{"compound": "YSc₂N₃ (yttrium scandium nitride)", "space_group": "P4/mmm, no. 123", "method": "SCAN", "directionally averaged hole effective mass (harmonic mean) [m₀]": 0.346}